[HSE06] ordered Hg0.5Zn0.5Se (11-20) surface (P3m1), 6.2 Å thick film: ionization potential = 6.3 eV
[LDA] BeGePAs (11-20) surface (R3m), 3.8 Å thick film: ionization potential = 5.6 eV
[HSE06@PBE] WMoS2Se2 (Cm), free-standing 2D crystal, 1-layer-thick film: ionization potential = 5.7 eV
[HSE06] rock-salt LiCl (001) surface, 7.7 Å thick film: ionization potential = 8.0 eV
[HSE06@PBE] ordered CsBr0.5I0.5 (110) surface (P4/mmm), 12.4 Å thick film: ionization potential = 5.8 eV
[HSE06@PBE] 1T-PtS2, free-standing 2D crystal, 4L: ionization potential = 5.9 eV
[PBE] Pb5S2Se3 (C2/m), (110) surface, 8.2 Å film: ionization potential = 4.7 eV
[PBE] IrSbS (100) surface (Pmn21), 7.7 Å thick film: ionization potential = 5.0 eV
[PBEsol] ordered In0.5Ga0.5P (100) surface (Pmn21), 4.0 Å thick film: ionization potential = 5.5 eV
[LDA] In3PAsSb (100) surface (Imm2), 4.3 Å thick film: ionization potential = 4.9 eV
[HSEsol] SnGe5 (100) surface (C2/m), H-passivated thin film, t = 12.5 Å (remark: doubtful: the step to a band edge, which was taken from another method's bands, may not hold here): ionization potential = 4.7 eV
[HSE06] ordered Hf0.5Ti0.5O2 (100) surface (P-421m), 9.5 Å thick film: ionization potential = 8.6 eV